DFT results

RbCoCrF6 [C2/m] was studied in r²SCAN+U, where its total magnetic moment per atom equals 0.00 μB per atom. FeRh$_3$ [P6$_3$/mmc] was studied in r²SCAN, where its bulk modulus K equals 243 GPa. Within r²SCAN+rVV10, Al$_3$AsSe$_3$ [Cm] is found to have an average volume per atom of 24.2 Å^3/atom. Within r²SCAN+DMFT at 600 K with a fixed double counting, paramagnetic, CrRh3 [Pm-3m] is found to have a paramagnetic DMFT band gap of 0.0 eV, a max. local √⟨m_z²⟩ (DMFT) of 2.70 Bohr magnetons and a largest persistent on-site moment along one axis in the paramagnetic DMFT solution of 1.77 Bohr magnetons. Within r²SCAN, a (0 0 1)-oriented L10 CoNi surface is found to have a surface formation energy of 2.66 J/m^2. Within r²SCAN, alpha-zinc diphosphide [P4$_3$2$_1$2] is found to have a formation energy of -0.33 eV/atom. Experiment gives it a formation enthalpy of -101.7 kJ/mol, or -0.3513 eV/atom (tetragonal, 298 K). CoGa2 [P4/mmm] was studied in r²SCAN+rVV10, where its D$_{calc}$ equals 7.59 g/cm³, its decomposition energy ΔE$_d$ (compound minus competing phases) equals -9 meV per atom, its cohesive energy (E$_{coh}$) equals 3.88 eV/atom and its total DOS at the Fermi energy equals 0.52 per eV per atom. Ni2SbTe [P-6m2] was studied in r²SCAN, where its D$_{calc}$ equals 8.59 g/cm³, its decomposition energy ΔE$_d$ (compound minus competing phases) equals 42 meV per atom, its cohesive energy (E$_{coh}$) equals 3.71 eV/atom and its total DOS at the Fermi energy equals 0.59 per eV per atom. Within r²SCAN, Hf$_6$O [R$\bar{3}$] is found to have a modulus of elasticity in shear of 78 GPa and an elastic modulus (E) of 197 GPa. Within DD-RSH-CAM, NaOCN [R3m] is found to have a computed energy band gap of 8.90 eV. a (3 0 1)-oriented Ca$_2$GaGeN surface [P2$_1$/m] was studied in r²SCAN, where its work function Φ equals 2.85 eV. Within r²SCAN, pyrochlore lanthanum dititanate [Fd$\bar{3}$m] is found to have a formation energy of -3.59 eV/atom.